Calculated properties

Cleavage through a sheet of Sc on Al sites in the (111) plane of Al [Fm-3m] (3.63 Sc per nm² or 1 per 4 primitive cells of the plane, neutral cell, cut between atomic planes 2.30 Å apart, with Sc in the crystal before cleaving) was studied in r²SCAN (remark: estimated from the stress that remains), where its expansion normal to the sheet equals 0.21 Å.